DFT results

We ran HSE06 on r2SCAN geometries on an H atom (neighbours In at 1.88 Å (which has 4 O), In at 1.95 Å (5 O); nearest O at 2.62 and 2.66 Å) at an O vacancy holding one H (charge +1; as H on metal; the missing O was bonded to 3 In; nearest metals In at 2.1 Å, In at 2.2 Å, In at 2.5 Å, Zn at 3.1 Å and Zn at 3.1 Å) in In-Zn-O in the amorphous phase (In:Zn at. ratio 2:1) (remark: such values missed their lab check, which had only other elements; a learned potential made the glass) and found that its quadrupole coupling C_Q of ²H is 0.040 MHz and its field-gradient asymmetry η is 0.77. When an H atom (of a hydroxyl; nearest O at 0.984 and 1.72 Å; its O has In at 2.12 Å (which has 6 O), In at 2.28 Å (5 O)) at interstitial H (charge -1; as a hydroxyl; nearest metals Ga at 2.4 Å, In at 2.5 Å, In at 2.6 Å, Ga at 2.9 Å and In at 3.1 Å) in amorphous multicomponent oxide with In, Ga and Zn cations in a mole ratio of 3:1:1 is calculated with HSE06 on r2SCAN geometries (remark: such values missed their lab check, which had only other elements; a learned potential made the glass; it may ionize in a larger cell; metals trap two of the electrons, and in HSE06 such forms are almost never as stable as charge +1; includes a lasting rearrangement of the glass), the quadrupole coupling C_Q of ²H is 0.232 MHz and the field-gradient asymmetry η is 0.11. We ran LAK on r2SCAN geometries on an H atom (of a hydroxyl; nearest O at 0.969 and 2.22 Å; its O has In at 2.15 Å (which has 6 O), In at 2.16 Å (6 O)) at interstitial H (charge +1; as a hydroxyl; nearest metals In at 2.5 Å, In at 2.6 Å, In at 2.8 Å, Ga at 2.9 Å and In at 3.0 Å) in In-Ga-O in the amorphous phase (In:Ga at. ratio 2:1) (remark: such values missed their lab check, which had only other elements; a learned potential made the glass; includes a lasting rearrangement of the glass) and found that its quadrupole coupling C_Q of ²H is 0.290 MHz and its field-gradient asymmetry η is 0.04.